Calculated properties

Compound  Space group  Method  Remark  net magnetization [μ_B/atom]
CoTi2O5  Cmcm  PBE  -  0.0
CuGaS2  P-42c  r2SCAN  -  0.0
NaMn₂AlO₆  C2/m  r2SCAN+rVV10  the magnetic order is undecided  0.6
U5Co9B4  P6/mmm  r2SCAN  the magnetic order is undecided  0.0
HfCu4Ga3  P4/mmm  r2SCAN  -  0.0
Rb₂PdH₂  I4/mmm  r2SCAN  -  0.0
KTiBi  P4/nmm  PBE  -  0.0
TiW2O6  P42/mnm  PBEsol  -  0.0
CsGaTe₂  I4̄2d  r2SCAN  -  0.0
Rb₂KCoF₆  P4/m  r2SCAN+U  the magnetic order is undecided  0.0
RaBaHf2O6  P4/mmm  HSE06  -  0.0
Cd₂HfTiO₆  R3  r2SCAN  -  0.0